DFT results

With PBEsol+SOC, we obtain for Sc4P2SbAsO16 (#71) a calculated minimum direct energy gap of 0.945 eV. Calculations on Sc5GaN6 (#12) (+3% equibiaxial strain in (001), other strain components zero) with evGW0@PBEsol yield a calculated minimum direct energy gap of 2.602 eV.